Formula, Symmetry, Method, Yb local moment [μ_B], Tc local moment [μ_B]
O8Tc2Yb, P-3m1, r²SCAN+rVV10, 0.40, -0.08